Computed values

r2SCAN gives cubic germanium diphosphide (GeP2) (No. 205) (pressurized to 8 GPa) (remark: without LO-TO splitting) a maximum zone-center phonon frequency (no LO-TO splitting) of 514 cm-1.
r2SCAN gives orthorhombic ZnInAlO4 (No. 74) a density of 5.816 g/cm3, a mean nearest-neighbour distance of 1.970 Å, a lattice parameter a of 5.903 Å, a b lattice parameter of 6.120 Å, a c lattice constant of 8.571 Å and an avg. NN distance at the Zn site (4 neighbors) of 2.012 Å.
PET-MAD-S 1.6 (machine-learned potential) gives hexagonal Hf2Al (No. 189) an elastic modulus C44 of 63.71 GPa, a νH of 0.293, a polycrystalline longitudinal sound velocity of 3.919 km s⁻¹, a S-wave velocity of the polycrystalline material of 2.119 km s⁻¹ and a θD^el of 257.0 K.
HSEsol+SOC predicts that Pd3Cu (Pmm2) has a volume per atom of 13.9 A^3/atom.
HSE06 predicts that tetragonal BaRuIrAs2 (No. 119) has a density of states within about 0.2 eV of the Fermi energy of 0.333 states/eV per atom.
MACE-MPA-0 (machine-learned potential) gives tetragonal Hf2As3S (No. 99) (remark: without LO-TO splitting) a maximum zone-center phonon frequency (no LO-TO splitting) of 202 cm-1.
r2SCAN+D4 predicts that AuSb (Cmcm) has a volume per atom of 24.3 A^3/atom.
r2SCAN predicts that Ge3SnO8 (P2/m) has a θD^el of 696.6 K.
PBEsol gives tetragonal AgAl2AsTe2 (No. 119) a me* of 0.10 m₀.
CHGNet 0.3.0 (machine-learned potential) predicts that CrO (P42/mmc) (remark: not the ground state) has a lowest q = 0 optical phonon frequency ν_opt (minus sign if imaginary) of 147.3 cm-1.
HSE06 predicts that hexagonal zinc sulfide (ZnS) (No. 186) ((0001) biaxial strain, ε = +2%) has a calculated bandgap of 3.14 eV. Measurements on unstrained ZnS (phase not stated) find a band gap of 3.7 eV (bulk).
MS2 predicts that rhombohedral Y2GaTe (No. 166) (fixed La2GaTe cell) has a density of states within about 0.2 eV of the Fermi energy of 0.489 states/eV per atom and a Fermi velocity averaged over the Fermi surface of 4.588 10⁵ m/s.
GFN1-xTB (tight binding) gives trigonal Sn2GeSi9 (No. 156) (uniaxial strain ε = +1.2% along [0001]) a volume per atom of 23.7 A^3/atom.
PBEsol gives tetragonal ordered Mg0.2Zn0.8Se (No. 119) (remark: without LO-TO splitting) a maximum zone-center phonon frequency (no LO-TO splitting) of 333 cm-1.
PBEsol gives trigonal MgYIr2In2 (No. 164) a lowest q = 0 optical phonon frequency ν_opt (minus sign if imaginary) of 49.65 cm-1.
MGGAC predicts that monoclinic ordered Ba0.25Sr0.5Ca0.25Te (No. 10) has a direction-averaged hole mass mh (harmonic mean) of 0.445 m₀.